Simulation summary

[DFT (r2SCAN)] monoclinic HfO2 (space group P21/c, no. 14), tungsten at the hafnium position, net spin 2 μB at charge 0 and 3 μB at charge -1 (remark: such energies were too low in their lab check): E_opt (vertical), electron photoionization to the conduction band from charge -1 = 1.70 eV
[hybrid DFT (HSE06)] InGaZnO4 (space group P2/m, no. 10), complex of a vacant oxygen site and hydrogen at an interstitial site, with its cations ordered, on the O site with 1 Ga + 3 In neighbours at a mean 2.15 Å, net spin 0 μB at charge +3 and 1 μB at charge +2, in a metastable form at charge +2 (remark: one charge is never the lowest (negative U); the pair isn't bound at some charges; an unsure charge correction; such energies were too low in their lab check): E_opt (vertical), electron photoionization to the conduction band from charge +2 = 1.31 eV, vertical luminescence energy for valence-band hole capture, initial defect charge +2 = 1.71 eV
[DFT (r2SCAN)] β-Ga2O3 (space group C2/m, no. 12), nitrogen at the oxygen position, on the O site with 3 Ga neighbours at a mean 1.91 Å, net spin 1 μB at charge +2 and 0 μB at charge +1, in a metastable form at charge +1 (remark: the host also self-traps holes; such energies were too low in their lab check): E_opt (vertical), hole photoionization to the valence band from charge +2 = 2.74 eV
[hybrid DFT (HSE06)] Si, complex of a sulfur substitutional and hydrogen at an interstitial site, net spin 0 μB at charge +1 and 1 μB at charge 0 (remark: depends on the cell's size; such energies were too low in their lab check): E_opt (vertical), electron photoionization to the conduction band from charge 0 = 0.07 eV, vertical luminescence energy for valence-band hole capture, initial defect charge 0 = 1.07 eV, E_opt (vertical), hole photoionization to the valence band from charge +1 = 1.13 eV